Simulation summary

formula & system & functional & remark & D_0 [eV] \\
\hline
gas-phase dissociation CoH(cod) → CoH + cod & cod: 1,5-cyclooctadiene & PBE0-D3(BJ)//ωB97X-D3(BJ) & not checked against measurements; a ground state's spin is unsure & 1.69 \\